DFT results

Within PBE0-D3(BJ)/SMD//B3LYP-D4, the aqueous cleavage of the Si-C bond of SiF3-CH3 (a cluster model of a low-k organosilicate) by H3PO4 (3 further explicit waters, etchant at 1 mol/L, associative path) (remark: this method missed its lab check) is found to have a ΔG of the adduct intermediate with respect to the separate reactants at 25 °C of 34.4 kJ/mol. the GaCl2(H2O)-AsH2 + H2O2 reaction in water (Ga–As bond oxidation, cluster model of GaAs) (3 further explicit waters, etchant at 1 mol/L, multistep oxidation) was studied in ωB97M-V/C-PCM//B3LYP-D4 (remark: this method missed its lab check; includes the metal's uptake of water; the metal may hold too few waters), where its Gibbs energy of the intermediate relative to the separated reactants (with the bond whole and no new group other than water on the metal after the oxidant has split, 25 °C) equals -272.1 kJ/mol. Within ωB97M-V/C-PCM//B3LYP-D4, neutral aqueous hydrolysis of Ga(OH)2(H2O)–PH2 (a cluster mimicking GaP) at the Ga–P bond (2 further explicit waters, in pure water, hydrolysis) (remark: this method missed its lab check; includes the metal's uptake of water; the metal may hold too few waters) is found to have a ΔG(separated reactants → intermediate) at 25 °C (bond intact, no new groups on the metal other than aqua ligands) of -2.9 kJ/mol. Within ωB97M-V/SMD//B3LYP-D4, Al-N bond breaking by NH3(aq) in AlN modeled as an Al(OH)2(H2O)-NHAl(OH)2(H2O) cluster (3 further explicit waters, etchant at 1 mol/L, a path on which the metal first binds the new group) (remark: this method missed its lab check; includes the metal's uptake of water; the metal may hold too few waters; forms with a further bridge, which can be much lower, were left out) is found to have a Gibbs energy with respect to the infinitely separated reactants of the intermediate with the bond intact and a new group other than water coordinated to the metal at 25 °C of -15.6 kJ/mol, a G_rel(TS2) at 25 °C (Al–N bond rupture, isolated reactants = 0) of 38.9 kJ/mol and a product-complex free energy at 25 °C, referenced to the free reactants of -55.5 kJ/mol. aqueous Si-O scission with F⁻ as the etching species (Si(OSiH3)2Cl-OSiH3 cluster for SiO2) (3 further explicit waters, etchant at 1 mol/L, associative path) was studied in LC-ωPBE-D3(BJ)/SMD//B3LYP-D4 (remark: this method missed its lab check), where its ΔG of the adduct intermediate with respect to the separate reactants at 25 °C equals 13.9 kJ/mol and its product-complex free energy at 25 °C, referenced to the free reactants equals 22.5 kJ/mol.